DFT results

formula & space group & case & method & remark & result \\
\hline
Zn5STe4 & R3m & - & GGA-PBEsol & - & formation energy -0.3 eV atom⁻¹ \\
tetragonal Hf2Ru2VN5 & No. 139 & with the lattice vectors of Hf2Ti2VN5 & GGA-PBEsol & doubtful: the cells may be in different spin or electronic states, so their differences needn't come from the stated change & DOS near EF (about ±0.2 eV) 0.597 states/eV per atom \\